First-principles data

Task: estimate the HSE06 hybrid DFT result for W2Fe2GaSb (I-42d).
Answer: calculated band gap 0.60 eV

Task: estimate the HSE06 hybrid DFT result for Sc$_{6}$Ta$_{2}$C$_{7}$ (Fm-3m).
Answer: calculated band gap 0.00 eV

Task: estimate the HSE06 hybrid DFT result for pyrite PtN$_{2}$.
Answer: calculated band gap 2.46 eV

Q: What does HSE06 hybrid DFT give for Hg$_{2}$SnSe$_{4}$ (I-4)?
A: The calculated band gap is 1.01 eV.

Task: estimate the HSE06 hybrid DFT result for CsBaSr$_{2}$Mg$_{7}$Al$_{9}$N$_{16}$ (P1).
Answer: calculated band gap 3.54 eV

Q: What does r2SCAN+rVV10 give for Ag2Te2S (C2/m)?
A: The calculated band gap is 0.00 eV.

Task: estimate the HSE06 hybrid DFT result for ZnAu$_{2}$SiTe$_{4}$ (I-4).
Answer: calculated band gap 0.64 eV

Q: What does HSE06 hybrid DFT give for TaNbO$_{5}$ (Pmc2$_{1}$)?
A: The calculated band gap is 3.18 eV.

Task: estimate the HSE06 hybrid DFT result for KNbSe2 (P21/m).
Answer: calculated band gap 0.00 eV

Task: estimate the G0W0 with spin-orbit coupling result for Li$_{11}$Mg$_{2}$Ga$_{5}$Al$_{6}$O$_{24}$ (C2/m).
Answer: calculated band gap 8.11 eV

Q: What does HSE06 hybrid DFT give for BiBO$_{3}$ (P2$_{1}$2$_{1}$2$_{1}$)?
A: The calculated band gap is 4.89 eV.

Task: estimate the HSE06 hybrid DFT result for Li$_{5}$MgNbN$_{4}$ (Pmmn).
Answer: calculated band gap 3.92 eV